Calculated properties

Formula, Theory, C-F distance in the transition state (breaking bond) [Å], Magnitude of the transition state's imaginary frequency (rigid slab) [cm-1], Net Bader charge on the adsorbate in the transition state [e], Zero-point correction to the forward barrier [eV]
dissociation of adsorbed CH3F into adsorbed CH3 and F on Mo/Si-terminated tetragonal MoSi2(110), rev-vdW-DF2, 2.01, 377, -0.39, -0.14